DFT (LDA) predicts that a (110)-oriented B2 CoFe surface (11.9 Å thick) (remark: doubtful: it includes the strain energy of another functional's geometry) has a surface energy γ of 3.03 J m-2.
PET-OMat-S (machine-learned potential) gives the (10-10) surface of MnBi (space group P63/mmc) (14.6 Å film) a surface energy γ of 0.64 J m-2.
PW91 predicts that a (100)-oriented ferroelectric orthorhombic HfO2 surface (13.2 Å thick) (remark: doubtful: it includes the strain energy of another functional's geometry) has a surface energy γ of 1.23 J m-2.
Experiment gives SiO2 (amorphous) a mean surface energy of 0.26 J/m² (296 K, total surface energy (enthalpy), heat of solution). DFT-PBEsol predicts that a (100)-oriented α-cristobalite SiO2 surface (space group P43212) (5.0 Å thick) has a surface energy γ of 0.69 J m-2.